Simulation summary

LiBaBi (P4/nmm, #129) / r²SCAN+rVV10 / formation energy per atom: -1.03 eV per atom